Crystal; Symmetry; System; Method; Remark; Result
perovskite lanthanum rhodate(100) surface; -; outermost layer 2 O, subsurface La; r²SCAN; -; "height of occupied surface states above the valence-band maximum (VBM) 0.15 eV; unoccupied surface-state position below the conduction band edge 0.25 eV; direction-averaged surface stress (tensile positive) 0.9 N/m"
bismuth copper oxyselenide; P4/nmm; neutral vacant Cu site, Cu-rich conditions; r²SCAN; -; energy of formation 0.09 eV
tantalum vanadium oxide Ta₉VO₂₅; I-4; vacant vanadium site, under the most favorable growth conditions for the defect; r2SCAN with HSE06 band edges; further charges may be stable; "formation energy (charge +3, Fermi level at VBM) 0.46 eV; formation energy (charge +2, Fermi level at VBM) 1.83 eV; formation energy (charge +1, Fermi level at VBM) 4.02 eV; formation energy (charge 0, Fermi level at VBM) 6.04 eV; formation energy (charge -1, Fermi level at VBM) 8.14 eV; formation energy (charge -2, Fermi level at VBM) 10.86 eV"
La₂Ni₂In intermetallic; Pbam; dilute Hf impurity; r²SCAN; "it replaces La; with a chemical potential of -0.37 eV for the replaced atom"; enthalpy of dissolution of the solute from its elemental form -0.04 eV
Cd₂SnSiP₄(001) surface; I-4; outermost layer half a plane of P, subsurface CdSn, from the bulk band edges; HSE06; -; electron affinity (EA) 3.81 eV
holmium nickel germanide HoNiGe₂; Cmcm; (131) face, outermost layer Ni, subsurface Ge; r²SCAN; -; vacuum work function 4.16 eV
HfTiO4; I41/a; Hf on Ti's site; DD-RSH-CAM; -; "transition level ε(2+/0) measured from the VBM 1.24 eV; transition level ε(2+/0) measured down from the CBM 4.72 eV"
Ge₄Se₉; Pca2₁; Se-site N, site 4a: 0.18 0.54 0.81; HSE06; -; "transition level ε(+/-) measured from the VBM 0.81 eV; transition level ε(+/-) measured down from the CBM 1.55 eV"
CsSbPo₂; P2₁/c; -; r2SCAN+rVV10; -; "first-neighbor distance r(Sb–Po) 2.87 Å; first-neighbor distance r(Cs–Sb) 3.85 Å"
orthorhombic silicon diselenide; -; Si-site As, under the most favorable growth conditions for the defect; r2SCAN+rVV10 with HSE06 band edges; -; formation energy with the Fermi level at midgap 0.98 eV
gadolinium molybdate(201) surface; P-42₁m; outermost layer O (out of 3 O), subsurface O, O, Gd, 2 O (out of 3 O) and O; r²SCAN; -; vertical relaxation of surface oxygen (negative towards the centre of the slab) 0.00 Å
Ba6Y2Ti4O17; P63/mmc; (10-10) surface, ending in 2 O (out of Ba4Ti4O6) over 2 O, Ba4Ti4O4 (out of Ba4Ti4O6) and 8 O, from the bulk band edges; HSE06; -; electron affinity (EA) 2.19 eV
gallium aluminum oxide GaAlO₃; Pna2₁; H interstitial, under the most favorable growth conditions for the defect; r2SCAN with HSE06 band edges; -; formation energy with the Fermi level at midgap 0.17 eV
Na2MgSi5O12; P2/c; Tb on Na's site, site 2f at 0.5 0.46 0.25; r2SCAN with HSE06 band edges; further charges may be stable; "zero-phonon line for hole capture in charge state 0 5.63 eV; structural relaxation energy after a defect of charge 0 captures a hole 2.99 eV; average phonon energy for hole capture in charge state 0 51 meV; HR factor S, lower limit (h⁺ capture, charge state 0) 58.5; classical activation barrier to radiationless hole capture at a centre of charge 0 0.58 eV; peak photon energy emitted if hole capture by the 0 charge state is radiative 2.64 eV"
diamond-cubic silicon; -; interstitial W (Wᵢ) diffusion, q=0; RPA+ on HSE06's orbitals; "At the highest saddle the closed shell isn't the lowest electronic state; If the spin changes on the way, to 2 unpaired electrons, the barrier in r2SCAN could be as low as 2.33 eV; If the spin changes on the way, to 2 unpaired electrons, the barrier in HSE06 could be as low as 2.27 eV; If the spin changes on the way, to 4 unpaired electrons, the barrier in r2SCAN in the smaller cell could be as low as 2.49 eV"; E_mig for diffusion in three dimensions 2.66 eV
PbₓCr₁₋ₓS (x = 0.75); Fm-3m; random substitutional alloy; r2SCAN+rVV10; -; E_form -0.64 eV per atom